When Cu(111) with adsorbed SiH2I2 is calculated with optB88-vdW//rev-vdW-DF2 (remark: the same calculation in rev-vdW-DF2 missed its lab check on binding energies; an adsorbate has partly split; some starts fell apart, so it may be short-lived), the harmonic free energy of adsorption at 10 Pa (200 °C) is -0.80 eV, the harmonic free energy of adsorption at 10 Pa (300 °C) is -0.56 eV and the harmonic free energy of adsorption at 10 Pa (400 °C) is -0.31 eV.

When the 180° DW on (21-30) in wurtzite-type InN (an IDB* with a kink every 2½ cells, whose step moves those kinks, at +2% biaxial strain across the polar axis) is calculated with HSE06 on r²SCAN+rVV10 geometries (remark: not checked against measurements; small changes of the gap are unreliable), the calculated band gap (of a single domain, on the supercell's k-mesh) is 0.63 eV, the calculated band gap (with the walls, on the supercell's k-mesh) is 0.65 eV, the valence band edge relative to a single domain's is 0.00 eV and the conduction band edge relative to a single domain's is 0.02 eV.

We ran RPBE//r²SCAN+rVV10 on the etch step *Ga + *AsH + HF(g) + HF(g) → *Ga-F + *AsH-H + HF(g) (HF splitting its H-F bond over Ga and AsH, with a second HF as the proton's relay) on GaAs(110), with one OH on each top Ga and one H on each top As (1.35 nm² cell) (remark: not checked against measurements; a better way to the gas may need less; the surface is metastable, as it has a lower form) and found that its desorption energy of the gaseous product is 0.13 eV.

We ran PBEsol on HSE06 geometries on interstitial O in cubic Y2O3 (Ia-3) (charge -1, spin 1/2, about C1 symmetry, nucleus: Y with 7 O at 2.29 to 2.40 Å, 2.36 Å from the atom with the most spin) (remark: this charge is never the stable one; the isotropic part lacks core polarization) and found that its isotropic ⁸⁹Y hyperfine coupling a is 3.14 MHz and its axial ⁸⁹Y hyperfine coupling b (A∥ = a + 2b) is -0.34 MHz.

We ran harmonic transition-state theory on RPBE//rev-vdW-DF2 on the elementary step N2H4* → NH2NH* + H* on O-covered Mo(110) with 10.7 preadsorbed O atoms per nm² (1.12 nm² cell) (remark: the layer has a lower arrangement that the search missed; the barrier may be too high, as the path starts above the reactants' lowest state) and found that its log10 of the forward rate constant in s⁻¹ (200 °C) is 1.7, its log10 of the forward rate constant in s⁻¹ (300 °C) is 3.6 and its log10 of the forward rate constant in s⁻¹ (400 °C) is 4.9.

When substitutional Ag on the W site in amorphous W36Si14N50 (mean over sites) is calculated with RPBE on r²SCAN geometries (remark: not checked against measurements; a learned potential made the glass; some hops end in hardly any well; the glass settled further at some sites; sites were chosen for an easy hop of the host's atom), the barrier to hop into a neighbouring W vacancy is 0.44 eV.

When a C atom (in CF2O; bonded to 2 F and O, and to O of the surface) of reacted COF2 (turned into CHF2O2 (with OH from the slab, on Si)) on α-cristobalite SiO2(101) with 4.9 Q³ silanols/nm² (coverage 0.61 per nm²) is calculated with r²SCAN ΔSCF on r²SCAN+rVV10 geometries (remark: its lab check passed, but had no case like this; other products may be lower), the core-level C 1s binding energy (from the vacuum level of the adsorbate-free surface, calibrated to one measured line) is 298.57 eV.

When gaseous PCl (name: phosphorus monochloride) is calculated with ωB97M-V//ωB97X-D3(BJ) (remark: not checked against measurements), the vertical ionization energy is 9.18 eV, the adiabatic ionization energy is 9.03 eV, the vertical electron affinity is 1.01 eV, the adiabatic electron affinity is 1.18 eV and the anion vertical detachment energy is 1.31 eV.

When the reaction Si-C + HF → Si-F + H-C of one molecule with one Si-C bond in amorphous Si-O-C network in which 9% of the atoms are C and none are H (model stoichiometry Si42C10O64) (at one 1.97 Å bond picked for a low transition state, with the attacked Si bonded to 2 O and 2 C, and the leaving C to 4 Si at angles of 84°, 104° and 129° to the bond) is calculated with transition-state theory on r²SCAN+rVV10 (remark: not checked against measurements; the glass is a bond-switching model; no tunnelling or back reaction), the log10 of the prefactor in s⁻¹ (including the zero-point term, 25 °C) is 13.8, the log10 of the rate constant in s⁻¹ (once the molecule is beside the bond, 400 °C) is 3.2, the log10 of the rate per bond in s⁻¹ (in equilibrium with the gas at 1 bar, 400 °C) is 0.3, the log10 of the prefactor in s⁻¹ (including the zero-point term, 400 °C) is 12.8, the log10 of the rate constant in s⁻¹ (once the molecule is beside the bond, 900 °C) is 7.0 and the log10 of the rate per bond in s⁻¹ (in equilibrium with the gas at 1 bar, 900 °C) is 2.6.

When the reaction HBr(g) → Br(surface) + 1/2 H2(g) on clean Al(111) surface after uptake of 3.6 Br atoms/nm² (0.83 nm² cell) is calculated with rev-vdW-DF2//r²SCAN+rVV10 (remark: r2SCAN+rVV10 missed its lab check), the mean reaction energy (from zero up to this coverage) is -1.31 eV.

We ran HSE06-D3(BJ)//r²SCAN+rVV10 on the etch step (*Si)3SiH + NH3(g) → (*Si)2SiH(NH2) + *SiH (NH3 breaking the Si-Si back bond) on Si(111) with a full layer of H, one on each top Si atom (1.15 nm² cell) (remark: not checked against measurements) and found that its adsorption energy before reaction (negative if bound) is -0.13 eV, its reaction energy (from the separated reactants to the product) is 0.68 eV and its reaction energy (from the separated reactants to the product, at the best site found) is 0.59 eV.

When AsH3 adsorbed on AlN(0001), with NH2 on three in four of the top Al atoms and NH3 on the rest (coverage 1.00 per nm², intact) is calculated with r²SCAN+rVV10 (remark: the slab has an unscreened polarization field), the net Bader charge on the adsorbate is 0.00 e and the vacuum level shift on adsorption is 0.07 eV.

We ran ωB97M-V with measured sublimation enthalpies on the Ir deposition reaction Ir(CH2CHCH2)3 (g) + 51/2 O3 (g) → Ir (s) + 9 CO2 (g) + 51/2 O2 (g) + 15/2 H2O (g) (remark: this method missed its lab check) and found that its reaction enthalpy at 298 K is -105.14 eV.

We ran PBEsol on the bcc W(001) / 14.9 O atoms per nm² / bcc W(001) junction (listed from the bottom up, close-packed rows parallel) (remark: the same calculation in r2SCAN missed its lab check; an idealized interface) and found that its work of separation (at the weakest cut) is 2.81 J/m².

When the reaction [C4H9S]* + Ru(C6H6)(chd) → [C4H9S]Ru(C6H6)* + chd (Ru(C6H6)(chd) = (benzene)(1,3-cyclohexadiene)ruthenium) at a full inhibitor layer of butanethiol (bound by BuSH → C4H9S* + ½ H2; 5.6 per nm²), less one molecule per cell, on clean (100)-oriented TiN surface (1.78 nm² cell) is calculated with rev-vdW-DF2//r²SCAN+rVV10 (remark: not checked against measurements; the reference layer relaxed to a lower form), the reaction energy (from the separated reactants to the separated products) is 2.55 eV.

When Cl substituting for Si at the Σ9 (221)[1-10] symmetric tilt grain boundary in fluorite CoSi2 (0.79 solute atoms per nm²) is calculated with RPBE (remark: not checked against measurements), the segregation energy from the same sort of site in bulk CoSi2 (negative if bound) (most stable site) is -0.90 eV.